DFT results

Ni6Ti5Zn (space group Immm)
functional: r²SCAN
mean Bader charge on titanium atoms: 1.39 e
mean Bader charge on nickel atoms: -1.13 e
mean Bader charge on zinc atoms: -0.15 e

Zn4B6O12Te (space group I-43m)
functional: r²SCAN
hydrostatic pressure coefficient of the energy gap: 41.8 meV/GPa
calculated change in band gap per unit volumetric strain: -7.93 eV
calculated a_V (lowest direct gap): -7.93 eV
modulus of hydrostatic compression: 190 GPa

B4FeIr2Rh2Y2 (space group Fmmm), Fe-57 Moessbauer spectrometry
functional: r²SCAN
Fe IS vs. α-Fe: -0.03 mm/s
quadrupole splitting ΔE_Q of Fe: -0.67 mm/s
iron electric field gradient (V_zz): -3.94 ×10²¹ V/m²
iron electric field gradient (EFG) asymmetry parameter: 0.38

SrCo2GeN (space group Cmcm)
functional: r²SCAN
Sr 4d projected DOS at the Fermi level (states/eV per Sr atom): 0.16
Co 3d projected DOS at the Fermi level (states/eV per Co atom): 0.61
Ge 4s projected DOS at the Fermi level (states/eV per Ge atom): 0.024
Ge 4p projected DOS at the Fermi level (states/eV per Ge atom): 0.14
N 2p projected DOS at the Fermi level (states/eV per N atom): 0.19

Cl2Cs2I2Pd (space group Cmmm)
functional: r2SCAN+rVV10
average volume per atom: 39.6 Å^3/atom

C6H18N4O6 (space group P21/c)
functional: r2SCAN+rVV10
density of states effective mass for electrons: 7.6 m0
conduction band effective density of states N_c at room temperature: 5.3e+20 per cm³
ΔE to next CB: 0.00 eV
effective mass of holes: 40 m0
m*_DOS,h: 23 m0
N_v at room temperature: 2.8e+21 per cm³

GaRh2Zn (space group P4/mmm)
functional: r²SCAN
absorptive part of the interband relative permittivity at 0.5 eV: 18
absorptive part of the interband relative permittivity at 0.75 eV: 15
absorptive part of the interband relative permittivity at 1 eV: 16
absorptive part of the interband relative permittivity at 1.25 eV: 15
absorptive part of the interband relative permittivity at 1.5 eV: 16
absorptive part of the interband relative permittivity at 2 eV: 16

Ba2CaPt4Ga3 (space group P-4m2)
functional: r²SCAN
electronic DOS at the Fermi energy: 0.51 per eV per atom